Computed values

## single F atom adsorbed on the pristine β-Mo2N(001) surface
transition-state theory on r²SCAN+rVV10 with rev-vdW-DF2's prefactor results
remark: this method missed its lab check on barriers; the slab's magnetism may be an artefact
hopping rate per path in the easiest direction at 25 °C: 3.5e+06 s⁻¹
hopping rate per path in the easiest direction at 100 °C: 5.7e+07 s⁻¹
hopping rate per path in the easiest direction at 250 °C: 1.4e+09 s⁻¹
hopping rate per path in the easiest direction at 400 °C: 8e+09 s⁻¹

## underdense amorphous InGaZnO4 of density 5.53 g/cm³, O atom (bonded to 3 In and 1 Zn; 3.37 Å from the defect) at interstitial H (charge -1; as H on metal; nearest metals Zn at 1.6 Å, Ga at 2.0 Å, Zn at 3.0 Å, Zn at 3.1 Å and In at 3.2 Å)
LAK on r²SCAN geometries results
remark: such values missed their lab check; a learned potential made the glass; usually not the lowest form at this charge
¹⁷O QCC (C_Q): -1.88 MHz

## removal of one neutral hydrogen atom from GeH(OH)3⁺ in vacuum to leave Ge(OH)3⁺
ωB97M-V//ωB97X-D3(BJ) results
remark: not checked against measurements
ΔE_diss(0 K): 0.46 eV

## Rh–I bond scission of RhI* to Rh* + I* over Rh(111)
harmonic transition-state theory on optB88-vdW//rev-vdW-DF2 results
remark: the same calculation in rev-vdW-DF2 missed its lab check on barriers
log10 of the rate constant of the forward reaction in s⁻¹ at 200 °C: 10.6
log10 of the rate constant of the forward reaction in s⁻¹ at 300 °C: 10.9
log10 of the rate constant of the forward reaction in s⁻¹ at 400 °C: 11.1
log10 of the backward rate constant in site⁻¹ s⁻¹ at 300 °C and unit coverages: 11.3

## decomposition of adsorbed CHCHCCO to adsorbed CHCHC and adsorbed CO on the Ru(10-15) surface
harmonic transition-state theory on optB88-vdW//rev-vdW-DF2 results
remark: the same calculation in rev-vdW-DF2 missed its lab check on barriers
log10 of the rate constant of the forward reaction in s⁻¹ at 200 °C: 8.0
log10 of the rate constant of the forward reaction in s⁻¹ at 300 °C: 9.1
log10 of the rate constant of the forward reaction in s⁻¹ at 400 °C: 9.8
log10 of the backward rate constant in site⁻¹ s⁻¹ at 300 °C and unit coverages: -0.8

## wurtzite Ga0.75Sc0.25N doped with 8.33% Lu on the cation sites, fully relaxed Ga32Sc12Lu4N48 supercell, one special quasi-random structure
DFT-HSE06 results
remark: the same calculation in r2SCAN+rVV10 missed its lab check
high-frequency dielectric constant perpendicular to the c axis: 5.38
ε_∞ parallel to c: 5.52

## orthorhombic PdSi (Pnma), Pd vacancy
RPBE + transition-state theory with r²SCAN vibrations results
remark: the same calculation in r2SCAN missed its lab check on diffusion in compounds; a lower path may exist
log10 D_d ∥ c (defect diffusivity in cm²/s, T = 300 °C): -18.3

## reaction Me-amd* → CH3CNCH3* + CH3N* on Al/Sc-terminated Al3Sc(111), Me-amd: N,N'-dimethylacetamidinate
RPBE//rev-vdW-DF2 results
transition-state energy relative to the adsorbed reactant: 0.35 eV

## tetragonal (P42/nmc) Hf0.5Zr0.5O2 with V on 6.25% of the cation sites and N on 3.12% of the anion sites, stress-free, one quasi-random Hf15Zr15V2O62N2 cell
r²SCAN+rVV10 results
average Bader charge per V atom: 2.22 e
average Bader charge per Hf atom: 2.73 e
average Bader charge per Zr atom: 2.69 e
average Bader charge per O atom: -1.34 e
average Bader charge per N atom: -1.33 e

## a-InGaZnO (In:Ga:Zn = 10:1:1), Zn atom (neighbours O at 1.91, 1.93, 1.98 and 2.03 Å; nearest metal In at 3.05 Å; 2.22 Å from the defect) at interstitial H (charge +1; as a hydroxyl; nearest metals Zn at 2.2 Å, In at 2.6 Å, In at 2.7 Å, In at 2.8 Å and In at 2.9 Å)
LAK on r²SCAN geometries results
remark: such values missed their lab check; a learned potential made the glass; the sign means little, as η is near 1
⁶⁷Zn quadrupole coupling constant (C_Q): -25.3 MHz
EFG asymmetry parameter η: 0.95

## gas-phase dissociation BMe2F⁺ → BMe2⁺ + F
ωB97M-V//ωB97X-D3(BJ) results
remark: not checked against measurements
ΔE_diss(0 K): 2.85 eV

## clean Si(001)-2×1, reaction AsH2C(CH3)3(g) → AsHC(CH3)3* + H* (dissociative adsorption) at the two atoms of one dimer (bare Si and bare Si), 2.36 nm² cell
r²SCAN+rVV10 results
R(As-Si) in the transition-state geometry, new bond: 2.39 angstrom
R(H-Si) in the transition-state geometry, new bond: 2.14 angstrom
d(As–H) at the TS (bond cleaved): 1.64 angstrom
lower limit of the transition-state imaginary frequency: 749 cm-1

## the gas-phase ion-pair formation e⁻ + RhCp(CO)(CNMe) → RhCp(CO)⁺ + CNMe⁻ (as loosely held pieces) + e⁻, CNMe: methyl isocyanide
B2GP-PLYP-D3(BJ)//ωB97X-D3(BJ) results
remark: not checked against measurements
reaction threshold energy from thermochemistry at 0 K: 9.64 eV

## cubic Sc2O3, F atom occupying an O lattice site, charge +1, atom: O with 4 Sc at 2.02 to 2.18 Å, 4.2 Å from the defect
r²SCAN ΔSCF results
remark: such values missed their lab check
O 1s core-level shift relative to the perfect crystal: 0.43 eV
O 1s initial-state CLS vs. defect-free bulk: 0.39 eV
final-state contribution to the O 1s core-level shift relative to the perfect crystal: 0.04 eV

## gaseous SnMe3(SiCl3), name: trimethyl(trichlorosilyl)tin
PBE0-D3(BJ)//ωB97X-D3(BJ) results
remark: not checked against measurements
VIE: 9.19 eV
adiabatic ionisation potential (AIP): 8.42 eV
adiabatic electron affinity (AEA): 0.59 eV
anion vertical detachment energy: 1.96 eV

## the gas-phase ion-pair formation e⁻ + Ti(OH)4 → Ti(OH)3⁺ + OH⁻ + e⁻
r²SCAN-D4//ωB97X-D3(BJ) results
remark: not checked against measurements
reaction threshold energy from thermochemistry at 0 K: 10.18 eV

## the reaction AlH(CH3)2I* → AlH(CH3)I* + CH3* on Al-terminated θ-CuAl2(001)
optB88-vdW//rev-vdW-DF2 results
remark: the same calculation in rev-vdW-DF2 missed its lab check
transition-state energy relative to the adsorbed reactant: 0.70 eV

## gaseous SiF(NMe2)2, name: bis(dimethylamido)fluorosilicon
ωB97X-D3(BJ) results
zero-point energy correction: 4.618 eV

## hydroxylated monoclinic HfO2(-111), with 2.3 terminal OH and 2.3 bridging OH per nm², band of the O-H stretch of hydrogen-bonded OH bonded to two Hf (2 modes per cell) at the reacting site before the step O-H* + HfCl4 → O-HfCl3* + HCl, 1.3 nm² cell
rev-vdW-DF2 results
average length of the stretching bonds: 1.012 angstrom

## 2H-WS2, O at an interstitial site
r²SCAN+rVV10 results
QTAIM charge of the O atom with the defect in the 0 charge state: -1.26 e

## Ir(111) with a quarter monolayer of O adsorbed at fcc hollows in a (2×2) pattern, surface Ir atom (bonded to 9 Ir, and to I of the adsorbate; 1.2 Å below the adsorbate-free surface's top heavy atom; one of 3 alike) beside intact adsorbed HfI4, θ = 0.98 nm⁻²
RPBE ΔSCF on r²SCAN+rVV10 geometries results
remark: its lab check passed, but had no case like this; partly dissociated, with a bond stretched by over 18%; at best metastable, as a reacted form is lower; a bond of the surface opens
binding energy E_b of the iridium 4f7/2 level with respect to the Fermi energy after calibration to one experimental line: 60.37 eV
XPS chemical shift of Ir 4f7/2 from the substrate component: -0.44 eV

## gas-phase dissociation pyrimidine⁺ (rearranged) → C4H3N2⁺ (SMILES [c]1cncnc1) + H
ωB97M-V//ωB97X-D3(BJ) results
remark: not checked against measurements
ΔE_diss(0 K): 4.47 eV

## interstitial O in non-crystalline In-Zn oxide of metal ratio In:Zn = 1:3, at a site where it rests at charge 0 as a peroxide ion, with O bonded to Zn at 2.12 Å, In at 2.16 Å, and O bonded to Zn at 1.99 Å, Zn at 2.04 Å, Zn at 2.13 Å, Fermi level at the conduction band minimum, against ½O2
HSE06 (relaxed in HSE06) results
remark: a learned potential made the glass; not checked against measurements, and a related check on crystals missed; one site in one model
E^f (q = 0): 0.69 eV
E^f (q = -1): 0.26 eV
E^f (q = -2): -0.65 eV

## polar orthorhombic (Pca21) ZrO2 with Mg on 3.12% of the cation sites and compensating vacancies on 1.56% of the O sites, Zr31MgO63 SQS supercell, one configuration, matched to the polar phase's (111) plane at +3% biaxial strain, own lowest-energy orientation
r²SCAN+rVV10 results
remark: the best-oriented polar phase is strongly distorted
average Bader charge per Mg atom: 1.77 e
average Bader charge per Zr atom: 2.69 e
average Bader charge per O atom: -1.35 e

## am-In2O3, 108 O atoms, melt-quench model no. 3, without defects
LAK on r²SCAN geometries results
remark: such values missed their lab check; a learned potential made the glass
mean absolute ¹⁷O NQCC (C_Q) over all O nuclei: 2.88 MHz
mean absolute ¹⁷O quadrupolar coupling constant C_Q over the 40 sites coordinated by 3 metal atoms: 3.99 MHz
mean absolute ¹⁷O quadrupolar coupling constant C_Q over the 67 sites coordinated by 4 metal atoms: 2.23 MHz

## alpha-SnO (P4/nmm), interstitial W
DD-RSH-CAM results
remark: a lower state may be missing; this method missed its lab check
highest stable defect charge state: 1 e
lowest charge state that is stable: 0.00 e

## NiSi2(221) surface, CaF₂ structure, non-reconstructed, cut off-axis from (111), complete Si–Ni–Si sandwich atop each terrace, step-edge termination of minimum PBEsol energy midway between the Si-rich and Ni-rich limits, fewest neighbors on Ni (6), no excess of either element
DFT-PBEsol results
remark: not checked against measurements
vacuum work function: 4.70 eV

## gas-phase dissociation Sb(OMe)2⁺ → Sb(OMe)⁺ + OCH3
ωB97M-V//ωB97X-D3(BJ) results
remark: not checked against measurements
ΔE_diss(0 K): 3.50 eV

## SiI adsorbed on Si-terminated ZrSi2(021) (axes c < a < b)
rev-vdW-DF2 results
remark: some starts fell apart, so it may be short-lived
sum of net atomic Bader charges over the adsorbate: -0.30 e
ΔΦ (after minus before adsorption) at one adsorbate per 0.92 nm²: 0.09 eV
highest harmonic vibrational frequency of the adsorbate: 370 cm-1

## InP, O atom occupying a P lattice site, net charge 0, spin state S = 1/2, defect symmetry ~Td
PBEsol on HSE06 geometries results
net unpaired spin on all indium atoms combined: 0.45 electrons
net unpaired spin on all oxygen atoms combined: 0.09 electrons
net unpaired spin on all phosphorus atoms combined: 0.45 electrons

## the gas-phase dissociation CH3C≡CH → CH3CC + H, parent molecule: propyne
CCSD(T)//ωB97X-D3(BJ) results
remark: not checked against measurements
bond dissociation energy (BDE) at 0 K: 5.70 eV

## a-InGaZnO (In:Ga:Zn = 5:1:6), Zn atom (neighbours O at 1.97, 1.97, 1.98 and 2.11 Å; nearest metal Zn at 2.79 Å; 2.51 Å from the defect) at an O vacancy (charge +2; the missing O was bonded to 1 In and 3 Zn; nearest metals Zn at 1.8 Å, Zn at 2.4 Å, Zn at 2.5 Å, Zn at 2.9 Å and In at 3.2 Å)
r²SCAN ΔSCF results
remark: not checked against measurements; a learned potential made the glass; without the cell's charged background, about 0.2 eV higher per unit of positive charge
ΔE_B(Zn 2p) with respect to the pristine-film Zn average: 0.05 eV